theta-Al2O3 in C2/m, Ge substituting for O (site 2 of 3), 1 in 36 by PBEsol0 => calculated largest eigenvalue gap in the neighborhood of the Fermi level 2.421 eV, calculated ε(lowest unoccupied) − ε(highest occupied) 2.326 eV, net spin magnetic moment per cell 2 μB, maximum site-projected spin moment 0.544 μB [lab value: undoped Al2O3 (θ, C2/m): band gap 7.4 eV]
BaCuLaS3 (010) surface in P2_1/m, 8.1 Å film by BEEF-vdW (remark: doubtful: the result may have an error that comes from the set-up or the analysis) => calculated direct gap Eg,dir 1.506 eV